First-principles data

| Crystal | System | Functional | Remark | Result |
|---|---|---|---|---|
| amorphous InGaZnO4 of low density (5.53 g/cm³) | In atom (bonded to 5 O; to 6 O without the defect; 2.55 Å from the defect) at interstitial H (charge +1; as a hydroxyl; nearest metals Zn at 2.3 Å, Zn at 2.4 Å, In at 2.5 Å, Ga at 2.7 Å and Ga at 3.4 Å) | LAK on r²SCAN geometries | such values missed their lab check, which had only other elements; a learned potential made the glass | ¹¹⁵In C_Q 101 MHz |
| δ-ZnCl2(100) | reaction Zn* + en(g) → Zn(en)* (en = ethylenediamine) at a top Zn atom (originally bonded to 4 Cl), 1.82 nm² cell | RPBE//r²SCAN+rVV10 | not checked against measurements | reaction energy ΔE for taking up the ligand -0.40 eV |